DFT results

MgZnSe₂ (space group No. 156) was studied in PET-OMAD-S (machine-learned potential) (remark: without LO-TO splitting), where its maximum zone-center phonon frequency (no LO-TO splitting) equals 288 cm-1.